Computed values

At the DFT-r2SCAN level, tetragonal Co2BaSi2 in I4/mmm, #139 shows an average interband contribution to Im(ε) in the 800–2500 nm range of 25.
According to DFT-r2SCAN, hexagonal SnSc3 in P63/mmc, #194 has an average interband contribution to Im(ε) in the 800–2500 nm range of 25.
At the DFT-r2SCAN level, tetragonal Pt4Sc3Y in P4/mmm, #123 shows an average interband contribution to Im(ε) in the 800–2500 nm range of 8.2.
At the DFT-r2SCAN level, Sm2Ru3Ge5 in Ibam shows an average interband contribution to Im(ε) in the 800–2500 nm range of 27.
According to r2SCAN+rVV10, orthorhombic SnY3Te2 in Immm, #71 has an average interband contribution to Im(ε) in the 800–2500 nm range of 3.8.
According to DFT-r2SCAN, tetragonal Zn4Au5Ag in P4/mmm, #123 has an average interband contribution to Im(ε) in the 800–2500 nm range of 27.
According to DFT-r2SCAN, MgFePd2 in P4/mmm has an average interband contribution to Im(ε) in the 800–2500 nm range of 47.
At the r2SCAN+rVV10 level, tetragonal ScYSb in I4/mmm, #139 shows an average interband contribution to Im(ε) in the 800–2500 nm range of 16.
According to DFT-r2SCAN, tetragonal Ti2CN in P4/mmm, #123 has an average interband contribution to Im(ε) in the 800–2500 nm range of 12.
At the DFT-r2SCAN level, Pd6Zn5As in Immm shows an average interband contribution to Im(ε) in the 800–2500 nm range of 52.
According to DFT-r2SCAN, tetragonal Ni12Hf3Sc in P4/mmm, #123 has an average interband contribution to Im(ε) in the 800–2500 nm range of 15.
At the DFT-r2SCAN level, Ba2Pt6ZnB in R-3m shows an average interband contribution to Im(ε) in the 800–2500 nm range of 24.
At the DFT-r2SCAN level, Ti2Co2Pt in P4/mbm shows an average interband contribution to Im(ε) in the 800–2500 nm range of 44.
At the DFT-r2SCAN level, NiCuZnGa in P4mm shows an average interband contribution to Im(ε) in the 800–2500 nm range of 18.
At the DFT-r2SCAN level, Cu3Au2Zn4 in C2/m shows an average interband contribution to Im(ε) in the 800–2500 nm range of 24.
According to DFT-r2SCAN, orthorhombic AlGa3La2 in Fmmm, #69 has an average interband contribution to Im(ε) in the 800–2500 nm range of 16.
At the DFT-r2SCAN level, orthorhombic RhSrAs2 in Imm2, #44 shows an average interband contribution to Im(ε) in the 800–2500 nm range of 13.
According to DFT-r2SCAN, Pd9AuBi2 in P4/mmm has an average interband contribution to Im(ε) in the 800–2500 nm range of 60.
According to DFT-r2SCAN, rhombohedral SnIn3Cu8 in R3m, #160 has an average interband contribution to Im(ε) in the 800–2500 nm range of 67.
At the DFT-r2SCAN level, orthorhombic Co2CrTi3 in Cmmm, #65 shows an average interband contribution to Im(ε) in the 800–2500 nm range of 30.
According to DFT-r2SCAN, tetragonal Ni3ScCa2As4 in P-4m2, #115 has an average interband contribution to Im(ε) in the 800–2500 nm range of 16.
According to DFT-r2SCAN, tetragonal Ni2ZrGe3 in I4/mmm, #139 has an average interband contribution to Im(ε) in the 800–2500 nm range of 28.
According to DFT-r2SCAN, FeNiIr2 in I-4m2 has an average interband contribution to Im(ε) in the 800–2500 nm range of 64.
According to DFT-r2SCAN, tetragonal Ir2FeTa in P4/mmm, #123 has an average interband contribution to Im(ε) in the 800–2500 nm range of 35.